Within r2SCAN+U, Ni2InGaO5 [P21/m] is found to have a ΔEf of -1.67 eV atom⁻¹.

Within r2SCAN+U, SnNi3TeO8 [R-3m, No. 166] is found to have a ΔEf of -1.01 eV atom⁻¹.

Within r2SCAN+rVV10, HfGe4Bi5 [Pm, No. 6] is found to have a ΔEf of -0.05 eV atom⁻¹.

W2SrO7 [P21/c, No. 14] was studied in r2SCAN meta-GGA, where its ΔEf equals -2.59 eV atom⁻¹.

BeB12N2 [R-3m] was studied in r2SCAN+rVV10, where its ΔEf equals -0.50 eV atom⁻¹.

Within r2SCAN+rVV10, MgSi2Se5 [P21] is found to have a ΔEf of -0.72 eV atom⁻¹.

Within GGA-PBEsol, ScVN2 [Fd-3m] is found to have a ΔEf of -1.63 eV atom⁻¹.

InV3 [Pm-3n, No. 223] was studied in GGA-PBEsol, where its ΔEf equals 0.13 eV atom⁻¹.

Within r2SCAN0, La2Ca5O6 [R-3m, No. 166] is found to have a ΔEf of -2.87 eV atom⁻¹.

Zr3MnN5 [C2/m, No. 12] was studied in r2SCAN meta-GGA, where its ΔEf equals -1.50 eV atom⁻¹.

NiTiMoO6 [P-421m] was studied in r2SCAN+U, where its ΔEf equals -2.22 eV atom⁻¹.

Within r2SCAN meta-GGA, CaRuSb2Te6 [P2/m] is found to have a ΔEf of -0.52 eV atom⁻¹.